Simulation summary

According to HSE06 on r²SCAN+rVV10 geometries, a 5-layer stack of WS2 in AbA BaB CbC BaB AbA stacking (sites lettered from the bottom, anions in capitals) (remark: not checked against measurements) has a computed band gap Eg of 1.69 eV.